Simulation summary

| Compound | Space group | Method | ΔH_f [eV/atom] |
|---|---|---|---|
| tetragonal MoLa2O5 | P4/m, no. 83 | r2SCAN+U | -3.2 |